Computed values

rutile-phase TiO2 containing 2 Ga in place of Ti and 1 vacant O site per 16 formula units, T = 0 K, single domain, strain fixed at the zero-stress geometry, most favorable configuration found, SG Cm, ideal rutile cell axes, a ≤ b | LDA (remark: the same calculation in r2SCAN+rVV10 missed its lab check; functionals disagree on how polar it is; the cell is polar, so this may be a frozen ferroelectric's response; undoped rutile TiO2 comes out much too soft) | average static permittivity ⟨εs⟩ 191 | a-axis static dielectric constant 112 | static κ along the b axis 112 | static relative permittivity along the c axis 347
tetragonal (P42/nmc) Hf0.5Zr0.5O2 with La on 6.25% of the cation sites, compensating vacancies on 1.56% of the O sites and uncompensated vacancies on 3.12% of the O sites, stress-free, one quasi-random Hf15Zr15La2O61 cell | LDA (remark: the same calculation in r2SCAN+rVV10 missed its lab check; the tetragonal cell is distorted, and is tetragonal only on average) | mean strain-clamped static permittivity, electronic plus ionic 34.1 | lowest eigenvalue of the clamped static dielectric tensor 24.5 | middle eigenvalue of the static dielectric tensor at fixed strain 34.3 | highest principal static relative permittivity at constant strain 43.6
dual cation-doped m-ZrO2 (P21/c) with Gd on 12.5% and Si on 6.25% of cation sites and charge-compensating vacancies on 3.12% of O sites, stress-free, Zr26Gd4Si2O62 SQS supercell, one configuration | LDA | mean strain-clamped static permittivity, electronic plus ionic 20.4 | lowest eigenvalue of the clamped static dielectric tensor 17.1 | middle eigenvalue of the static dielectric tensor at fixed strain 19.8 | highest principal static relative permittivity at constant strain 24.1
HfO2:Gd (6.25 cat%) in the monoclinic P21/c phase with compensating V_O on 1.56% of sites, coherent with the (111) plane of the polar phase at +1% biaxial strain, in its own most stable orientation, one SQS supercell (Hf30Gd2O63) | r²SCAN+rVV10 (remark: not checked against measurements; the monoclinic phase is strongly distorted) | mean strain-clamped static permittivity, electronic plus ionic 29.8 | static relative permittivity perpendicular to the film, strain fixed, long axis ~55° and twofold axis ~55° from the normal, normal in its acute angle 24.7 | tr(ε∞)/3 4.51 | lowest eigenvalue of the clamped static dielectric tensor 16.7 | middle eigenvalue of the static dielectric tensor at fixed strain 24.4 | highest principal static relative permittivity at constant strain 48.1
Sr-site-substituted SrTiO3 in the perovskite structure (4 Ba per 8 f.u.), one quasi-random cell, (111) film at +2% biaxial strain, space group Cc, pseudocubic axes a ≤ b ≤ c, single domain at 0 K and fixed strain | r²SCAN+rVV10 with PBEsol's Born charges and ε∞ (remark: this method missed its lab check; for one orientation of the dopants; the cell is polar, so this may be a frozen ferroelectric's response; omits the quantum motion that keeps real SrTiO3 non-polar) | average static permittivity ⟨εs⟩ 56.6 | static out-of-plane permittivity 53.9 | a-axis static dielectric constant 48.9 | static κ along the b axis 60.4 | static relative permittivity along the c axis 60.4
(111)-oriented SrTiO3/CaZrO3 perovskite superlattice, 3 and 1 cation planes in turn, stress-free, space group R3, pseudocubic axes a ≤ b ≤ c, single domain at 0 K and fixed strain | PBEsol (remark: the same calculation in r2SCAN+rVV10 missed its lab check; the cell is polar, so this may be a frozen ferroelectric's response; omits the quantum motion that keeps real SrTiO3 non-polar) | average static permittivity ⟨εs⟩ 68.6 | ε⊥(ω = 0) normal to the layers 61.6 | a-axis static dielectric constant 68.1 | static κ along the b axis 68.6 | static relative permittivity along the c axis 69.0
Ba-site-substituted BaTiO3 in the perovskite structure (3 Ca per 8 f.u.), one quasi-random cell, stress-free, space group Pmm2, pseudocubic axes a ≤ b ≤ c, single domain at 0 K and fixed strain | PBEsol (remark: the same calculation in r2SCAN+rVV10 missed its lab check; the perovskite cell's tilts and polarity may come from its cation order; the cell is polar, so this may be a frozen ferroelectric's response) | average static permittivity ⟨εs⟩ 116 | a-axis static dielectric constant 166 | static κ along the b axis 156 | static relative permittivity along the c axis 25.1
monoclinic (P21/c) HfO2 where Al occupies 3.12% of the cation sites and F occupies 1.56% of the anion sites, stress-free, Hf31AlO63F SQS supercell, one configuration | PBEsol | mean strain-clamped static permittivity, electronic plus ionic 18.0 | lowest eigenvalue of the clamped static dielectric tensor 14.9 | middle eigenvalue of the static dielectric tensor at fixed strain 18.8 | highest principal static relative permittivity at constant strain 20.3
HfO2 in the tetragonal P42/nmc structure with Ca replacing 3.12% of the cations, charge-balanced by vacancies on 1.56% of the O sites, coherent with the (001) plane of the polar phase at 0% biaxial strain, in its own most stable orientation, one SQS supercell (Hf31CaO63) | r²SCAN (remark: the same calculation in r2SCAN+rVV10 missed its lab check; the tetragonal cell is distorted, and is tetragonal only on average; linear only in small fields; functionals disagree widely; the atoms moved further after the cell was relaxed, which leaves some stress) | mean strain-clamped static permittivity, electronic plus ionic 42.7 | static ε^S33 in the film frame, with the fourfold axis in the film plane 56.6 | lowest eigenvalue of the clamped static dielectric tensor 23.8 | middle eigenvalue of the static dielectric tensor at fixed strain 40.8 | highest principal static relative permittivity at constant strain 63.6
P42/nmc Hf0.5Zr0.5O2 containing 12.5 cation% Al, 6.25 cation% Ce and compensating vacancies on 3.12% of O sites, stress-free, Hf13Zr13Al4Ce2O62 SQS supercell, one configuration | r²SCAN+rVV10 (remark: this method missed its lab check; the tetragonal cell is distorted, and is tetragonal only on average) | mean strain-clamped static permittivity, electronic plus ionic 26.4 | lowest eigenvalue of the clamped static dielectric tensor 21.4 | middle eigenvalue of the static dielectric tensor at fixed strain 27.2 | highest principal static relative permittivity at constant strain 30.5
polar orthorhombic HfO2 doped with 6.25% Y (cation-site basis) with both compensating (1.56%) and uncompensated (3.12%) vacancies on the O sites, stress-free, Hf30Y2O61 SQS supercell, one configuration | r²SCAN (remark: not checked against measurements; an electronic state is unsure) | mean strain-clamped static permittivity, electronic plus ionic 21.6 | tr(ε∞)/3 5.04 | clamped static relative permittivity along a (long axis) 19.4 | ε22^S (static) 23.0 | κ along the polar axis c (static, fixed strain) 22.5
tetragonal (P42/nmc) ZrO2 with Ca on 3.12% of the cation sites, compensating vacancies on 1.56% of the O sites and uncompensated vacancies on 3.12% of the O sites, stress-free, one quasi-random Zr31CaO61 cell | PBEsol (remark: the same calculation in r2SCAN+rVV10 missed its lab check) | mean strain-clamped static permittivity, electronic plus ionic 49.8 | lowest eigenvalue of the clamped static dielectric tensor 21.8 | middle eigenvalue of the static dielectric tensor at fixed strain 57.1 | highest principal static relative permittivity at constant strain 70.6
monoclinic (P21/c) HfO2 where Gd occupies 6.25% of the cation sites and F occupies 3.12% of the anion sites, stress-free, Hf30Gd2O62F2 SQS supercell, one configuration | HSE06 | mean strain-clamped static permittivity, electronic plus ionic 16.9 | lowest eigenvalue of the clamped static dielectric tensor 14.5 | middle eigenvalue of the static dielectric tensor at fixed strain 17.3 | highest principal static relative permittivity at constant strain 18.9
Hf0.5Zr0.5O2:Ca (3.12 cat%) in the monoclinic P21/c phase with compensating V_O on 1.56% of sites, coherent with the (111) plane of the polar phase at -1% biaxial strain, in its own most stable orientation, one SQS supercell (Zr16Hf15CaO63) | r²SCAN+rVV10 (remark: not checked against measurements; the monoclinic phase is strongly distorted) | mean strain-clamped static permittivity, electronic plus ionic 24.5 | static relative permittivity perpendicular to the film, strain fixed, long axis ~55° and twofold axis ~55° from the normal, normal in its acute angle 22.4 | tr(ε∞)/3 4.67 | lowest eigenvalue of the clamped static dielectric tensor 16.5 | middle eigenvalue of the static dielectric tensor at fixed strain 22.7 | highest principal static relative permittivity at constant strain 34.3
t-phase ZrO2 (space group P42/nmc) with 6.25 cation% Ce, coherent with the (001) plane of the polar phase at 0% biaxial strain, in its own most stable orientation, one SQS supercell (Zr30Ce2O64) | r²SCAN+rVV10 (remark: this method missed its lab check) | mean strain-clamped static permittivity, electronic plus ionic 51.3 | static ε^S33 in the film frame, with the fourfold axis in the film plane 67.3 | lowest eigenvalue of the clamped static dielectric tensor 19.0 | middle eigenvalue of the static dielectric tensor at fixed strain 67.3 | highest principal static relative permittivity at constant strain 67.7
Ruddlesden-Popper Ba2TiO4, (001) film at +2% biaxial strain, space group Cmcm, the ideal Ruddlesden-Popper cell's axes a ≤ b, single domain at 0 K and fixed strain | r²SCAN+rVV10 with PBEsol's Born charges and ε∞ (remark: this method missed its lab check) | average static permittivity ⟨εs⟩ 30.4 | static out-of-plane permittivity 18.2 | a-axis static dielectric constant 36.5 | static κ along the b axis 36.5 | static relative permittivity along the c axis 18.2
HfO2 in the tetragonal P42/nmc structure with Sc replacing 6.25% of the cations, charge-balanced by vacancies on 1.56% of the O sites, coherent with the (111) plane of the polar phase at -3% biaxial strain, in its own most stable orientation, one SQS supercell (Hf30Sc2O63) | PBEsol (remark: the same calculation in r2SCAN+rVV10 missed its lab check; the tetragonal cell is distorted, and is tetragonal only on average) | mean strain-clamped static permittivity, electronic plus ionic 21.2 | static ε^S33 in the film frame, fourfold axis at ~55° to the film normal 18.1 | lowest eigenvalue of the clamped static dielectric tensor 16.6 | middle eigenvalue of the static dielectric tensor at fixed strain 20.7 | highest principal static relative permittivity at constant strain 26.2
monoclinic (P21/c) HfO2 with Zr on 75% of the cation sites, with the dopants filling adjacent cation planes in turn, normal to the polar phase's a axis, stress-free, Zr24Hf8O64 cell | PBEsol | mean strain-clamped static permittivity, electronic plus ionic 20.0 | lowest eigenvalue of the clamped static dielectric tensor 16.4 | middle eigenvalue of the static dielectric tensor at fixed strain 20.8 | highest principal static relative permittivity at constant strain 22.9
polar orthorhombic (Pca21) Hf0.5Zr0.5O2 with Al on 6.25% of the cation sites and W on 3.12% of the cation sites, stress-free, one quasi-random Zr15Hf14Al2WO64 cell | HSE06 | mean strain-clamped static permittivity, electronic plus ionic 25.7 | clamped static relative permittivity along a (long axis) 19.6 | ε22^S (static) 28.2 | κ along the polar axis c (static, fixed strain) 29.2
polar o-HfO2 with 3.12% of the cations replaced by Mg and 1.56% of the O sites left vacant as compensation, (001)-oriented film at -2% biaxial strain, single Hf31MgO63 special quasirandom structure | r²SCAN (remark: not checked against measurements) | mean strain-clamped static permittivity, electronic plus ionic 19.9 | out-of-plane static relative permittivity of the film, strain-clamped 21.4 | tr(ε∞)/3 4.65 | clamped static relative permittivity along a (long axis) 17.6 | ε22^S (static) 20.6 | κ along the polar axis c (static, fixed strain) 21.4
rutile TiO2 with 1 N for O and 1 F for O in 8 formula units, lowest arrangement found, stress-free, space group Cm, the ideal rutile cell's axes a ≤ b, single domain at 0 K and fixed strain | PBEsol (remark: the same calculation in r2SCAN+rVV10 missed its lab check; the cell is polar, so this may be a frozen ferroelectric's response; undoped rutile TiO2 comes out much too soft) | average static permittivity ⟨εs⟩ 154 | a-axis static dielectric constant 113 | static κ along the b axis 113 | static relative permittivity along the c axis 237
t-phase HfO2 (space group P42/nmc) with 18.8 cation% Ge, stress-free, Hf26Ge6O64 SQS supercell, one configuration | LDA (remark: the same calculation in r2SCAN+rVV10 missed its lab check; the tetragonal cell is distorted, and is tetragonal only on average) | mean strain-clamped static permittivity, electronic plus ionic 27.8 | lowest eigenvalue of the clamped static dielectric tensor 17.1 | middle eigenvalue of the static dielectric tensor at fixed strain 28.3 | highest principal static relative permittivity at constant strain 37.9
polar orthorhombic (Pca21) HfO2 with La on 6.25% of the cation sites and Ta on 6.25% of the cation sites, stress-free, one quasi-random Hf28La2Ta2O64 cell | r²SCAN+rVV10 | mean strain-clamped static permittivity, electronic plus ionic 22.8 | clamped static relative permittivity along a (long axis) 20.2 | ε22^S (static) 25.0 | κ along the polar axis c (static, fixed strain) 23.2
monoclinic (P21/c) ZrO2 with La on 12.5% of the cation sites and compensating vacancies on 3.12% of the O sites, clamped to the polar phase's (111) plane at +2% biaxial strain, in its own lowest orientation, one quasi-random Zr28La4O62 cell | r²SCAN (remark: not checked against measurements) | mean strain-clamped static permittivity, electronic plus ionic 23.2 | ε⊥ at constant strain (long axis ≈55°, twofold axis ≈55° to the film normal, normal within the obtuse monoclinic angle) 23.2 | tr(ε∞)/3 4.86 | lowest eigenvalue of the clamped static dielectric tensor 20.4 | middle eigenvalue of the static dielectric tensor at fixed strain 23.4 | highest principal static relative permittivity at constant strain 25.7
(111)-oriented SrTiO3/CaZrO3 perovskite superlattice, 1 and 1 cation planes in turn, stress-free, space group Pc, pseudocubic axes a ≤ b ≤ c, single domain at 0 K and fixed strain | r²SCAN+rVV10 with PBEsol's Born charges and ε∞ (remark: this method missed its lab check; the cell is polar, so this may be a frozen ferroelectric's response; omits the quantum motion that keeps real SrTiO3 non-polar) | average static permittivity ⟨εs⟩ 58.4 | ε⊥(ω = 0) normal to the layers 56.7 | a-axis static dielectric constant 62.6 | static κ along the b axis 56.3 | static relative permittivity along the c axis 56.3
tetragonal (P42/nmc) HfO2 with Al on 6.25% of the cation sites and compensating vacancies on 1.56% of the O sites, clamped to the polar phase's (001) plane at 0% biaxial strain, in its own lowest orientation, one quasi-random Hf30Al2O63 cell | LDA (remark: the same calculation in r2SCAN+rVV10 missed its lab check; the tetragonal cell is distorted, and is tetragonal only on average) | mean strain-clamped static permittivity, electronic plus ionic 28.1 | static ε^S33 in the film frame, with the fourfold axis in the film plane 32.2 | lowest eigenvalue of the clamped static dielectric tensor 20.6 | middle eigenvalue of the static dielectric tensor at fixed strain 30.5 | highest principal static relative permittivity at constant strain 33.2
sub-stoichiometric tetragonal ZrO2 (P42/nmc) with 1.56% uncompensated vacancies on O sites, epitaxially constrained to the polar phase's -2% biaxially strained (111) plane, in its own most stable orientation, Zr32O63 cell | PBEsol (remark: the same calculation in r2SCAN+rVV10 missed its lab check) | mean strain-clamped static permittivity, electronic plus ionic 51.9 | static ε^S33 in the film frame, fourfold axis at ~55° to the film normal 73.3 | lowest eigenvalue of the clamped static dielectric tensor 19.6 | middle eigenvalue of the static dielectric tensor at fixed strain 42.9 | highest principal static relative permittivity at constant strain 93.3
(111)-oriented SrTiO3/SrZrO3 perovskite superlattice, 2 and 2 cation planes in turn, stress-free, space group Pc, pseudocubic axes a ≤ b ≤ c, single domain at 0 K and fixed strain | r²SCAN+rVV10 with PBEsol's Born charges and ε∞ (remark: this method missed its lab check; omits the quantum motion that keeps real SrTiO3 non-polar) | average static permittivity ⟨εs⟩ 124 | ε⊥(ω = 0) normal to the layers 78.8 | a-axis static dielectric constant 121 | static κ along the b axis 125 | static relative permittivity along the c axis 125
polar o-ZrO2 with 6.25% of the cations replaced by Sc and 1.56% of the O sites left vacant as compensation, (111)-oriented film at -1% biaxial strain, single Zr30Sc2O63 special quasirandom structure | PBEsol (remark: not checked against measurements) | mean strain-clamped static permittivity, electronic plus ionic 25.3 | out-of-plane static relative permittivity of the film, strain-clamped 25.5 | tr(ε∞)/3 5.46 | clamped static relative permittivity along a (long axis) 21.7 | ε22^S (static) 26.8 | κ along the polar axis c (static, fixed strain) 27.4
monoclinic (P21/c) Hf0.5Zr0.5O2 where Y occupies 3.12% of the cation sites and H occupies 1.56% of the anion sites, stress-free, Zr16Hf15YO63H SQS supercell, one configuration | r²SCAN | mean strain-clamped static permittivity, electronic plus ionic 18.6 | lowest eigenvalue of the clamped static dielectric tensor 15.5 | middle eigenvalue of the static dielectric tensor at fixed strain 19.4 | highest principal static relative permittivity at constant strain 21.0
rutile TiO2 with 1 Al for Ti and 1 F for O in 8 formula units, lowest arrangement found, (101) film clamped to the lattice of IrO2, space group P1, the ideal rutile cell's axes, single domain at 0 K and fixed strain | PBEsol (remark: the same calculation in r2SCAN+rVV10 missed its lab check; for one orientation of the dopants; undoped rutile TiO2 comes out much too soft) | average static permittivity ⟨εs⟩ 106 | static out-of-plane permittivity 126 | a-axis static dielectric constant 93.0 | static κ along the b axis 76.3 | static relative permittivity along the c axis 149
monoclinic ZrO2 (P21/c) alloyed with Ca and W at 6.25% and 6.25% of the metal sites, respectively, stress-free, Zr28Ca2W2O64 SQS supercell, one configuration | HSE06 | mean strain-clamped static permittivity, electronic plus ionic 20.8 | lowest eigenvalue of the clamped static dielectric tensor 17.0 | middle eigenvalue of the static dielectric tensor at fixed strain 21.9 | highest principal static relative permittivity at constant strain 23.5